BEEF-vdW, on RPBE's structures predicts that the (101̄0) face of NdZnGa (P6₃mc) (slab: large) has an adsorption energy of H by BEEF-vdW of -0.50 eV.